DFT-r2SCAN gives the (010) PdNaKS2 surface (Cmc2_1, #36) (16.5 Å thin film) an electron affinity of 3.35 eV.
r2SCAN+D3(BJ) predicts that an ultrathin sheet of AgHS (Aem2, #39) (4-layer) has an electron affinity of 3.42 eV.
HSE12+SOC predicts that the (10-10) Zn2BeSTe2 surface (P6_3mc, #186) (3.5 Å thin film) has an electron affinity of 2.63 eV.
DFT-r2SCAN predicts that the (11-20) GaIn2PSb2 surface (P3m1, #156) (6.5 Å thin film) has an electron affinity of 4.45 eV.